compound & space group & system & method & remark & result \\
\hline
Dy₂O₃ & Ia3̄ & Au substituting for Dy, Wyckoff position 24d, 6-fold coordinated by O, mean distance 2.28 Å, chemical potentials at the lowest formation energy: Δμ(Au) = 0 eV, Δμ(Dy) = -7.83 eV (referenced to the elements) & r²SCAN with HSE06 band edges + a polaron self-interaction correction & the guest's 4f shell is frozen; not checked against measurements & defect formation energy ΔH$_D$,q (q = +1, E$_F$ = E$_V$) 0.97 eV \\
adsorbed CO on Hf/N-terminated HfN(100) & - & - & optB88-vdW//rev-vdW-DF2 & the same calculation in rev-vdW-DF2 missed its lab check on binding energies & Gibbs adsorption energy within the harmonic approximation at 200 °C and 10 Pa -0.11 eV; Gibbs adsorption energy within the harmonic approximation at 300 °C and 10 Pa 0.11 eV; Gibbs adsorption energy within the harmonic approximation at 400 °C and 10 Pa 0.33 eV \\
pristine Al(111) & - & surface Al atom (bonded to 9 Al, and to B of the adsorbate; level with the adsorbate-free surface's top heavy atom; one of 2 alike) beside the adsorbed product of the step BCl3 → BCl2* + Cl*, adsorbed at an areal density of 0.91/nm² & RPBE ΔSCF on r²SCAN+rVV10 geometries & its lab check passed, but had no case like this; the product may have lower forms & Al 2p3/2 binding energy (referenced to the Fermi level, calibrated to one measured line) 72.46 eV; ΔBE(Al 2p3/2) vs. the substrate peak -0.19 eV \\
perovskite cell of 8 BaTiO$_3$ units with co-substitution of 2 Ba by Ca and 2 Ti by Hf & - & solid solution modeled by a single SQS, zero applied stress, Cm space group, a ≤ b ≤ c in pseudocubic notation & DFT-LDA & the same calculation in PBEsol on the r2SCAN+rVV10 structure missed its lab check & high-frequency dielectric constant along a 5.69; electronic dielectric constant ε$_∞$ along b 5.69; ε$_∞$ along c 5.25 \\
OCH$_3$-functionalized α-cristobalite SiO$_2$(101) at 4.9 nm⁻² & - & recoil ejection of O from the surface, 12.02 eV O recoil perpendicular to and away from the surface, site 3.31 Å below the outermost atom, 2 O–Si surface bonds, cell area 1.63 nm², 0 K, one run & r²SCAN molecular dynamics & - & normal component of the O kinetic energy after 4.59 fs 10.11 eV; normal component of the O kinetic energy after 9.95 fs 6.10 eV; normal component of the O kinetic energy after 17.44 fs 2.56 eV; normal component of the O kinetic energy after 26.44 fs 1.54 eV; normal component of the O kinetic energy after 39.94 fs 0.91 eV; normal component of the O kinetic energy after 56.44 fs 0.60 eV \\
Ge substituting for Rh at the Σ5 (310)[001] symmetric tilt grain boundary in CsCl-type RhAl & - & one solute atom per 0.84 nm² & r²SCAN & not checked against measurements & energy of the solute at its most stable segregation site minus that on a substitutional site in bulk RhAl -2.24 eV \\
bare Mo(110) & - & band of the symmetric Si-C stretch of CH3 bonded to Mo and Si (one mode per cell) at the reacting site after the step SiHMe3 → SiMe3* + H*, 1.1 nm² cell & r²SCAN+rVV10 & such values missed their lab check in r2SCAN+rVV10; the product may have lower forms & harmonic vibrational frequency 593 cm⁻¹ \\
pristine Ir(111) & - & ordered monolayer of the carboxylic acid C5H10O2 (R-COOH → RCOO* + ½ H2, R = butyl) & r²SCAN+rVV10 on rev-vdW-DF2 geometries & this kind of calculation missed its lab check & surface coverage that minimizes the energy per molecule (out of 3.93, 4.49 and 5.24) 4.49 molecules/nm² \\
fluorinated bixbyite Y2O3(111), with 3.1 bridging F per nm² & - & surface Y atom (bonded to 5 O, and to F of the adsorbate; 1.5 Å below the adsorbate-free surface's top heavy atom) beside reacted hexafluoroacetylacetone (enol) (split into C5HF6O2 (on Y) and H (on O)), coverage 0.52 per nm² & PBEsol ΔSCF on r²SCAN+rVV10 geometries & its lab check passed, but had no case like this; other products may be lower; less sure for a transition metal in a compound & ΔBE(Y 3d5/2) vs. the substrate peak 0.40 eV \\
reaction NiCp(NO)* + H* → Ni(NO)* + CpH* on Ni/Si-terminated NiSi(010) (axes b < a < c) & - & - & rev-vdW-DF2 & this method puts whole depositions too far uphill & ΔE of reaction with adsorbates at infinite separation -0.54 eV \\
aqueous conversion of [Ce(H3SiO4)2(OH)(H2O)4] (distorted capped trigonal prismatic, doublet, ligand bound by 2 O, protonated at O ×6) to [Ce(H2SiO4)(H3SiO4)(H2O)5] (dodecahedral, doublet, ligand bound by 3 O, protonated at O ×5) & - & balanced by liquid water; ligand, in any protonation state: silicate & ωB97M-V/SMD//B3LYP-D4 with no outer waters & not checked against measurements & change in standard Gibbs free energy at 25 °C 14.4 kJ mol⁻¹ \\
rhombohedral yttrium oxide fluoride & R-3m, #166 & Bi-on-Y substitution ($\mathrm{Bi_{Y}}$) & G0W0 from r²SCAN + r²SCAN relaxation energies & spin-orbit coupling matters here, and is left out; the host's gap may be too narrow; not converged with the cell's size; not checked against measurements & (+1/0) CTL above the VBM 1.47 eV \\